First-principles data

| Formula | Case | Method | Remark | Quadrupole coupling C_Q of ¹⁷O [MHz] | Field-gradient asymmetry η |
|---|---|---|---|---|---|
| amorphous InGaZnO4 of low density (4.75 g/cm³) | O atom (bonded to 2 In and 1 Zn; 3.74 Å from the defect) at an O vacancy holding one H (charge -1; as H on metal; the missing O was bonded to 1 Ga and 3 Zn; nearest metals Ga at 1.7 Å, Zn at 1.8 Å, Zn at 2.1 Å, Ga at 3.7 Å and In at 3.7 Å) | r²SCAN | such values missed their lab check; a learned potential made the glass; it may ionize in a larger cell; metals trap two of the electrons, and in HSE06 such forms are almost never as stable as charge +1 | 5.26 | 0.73 |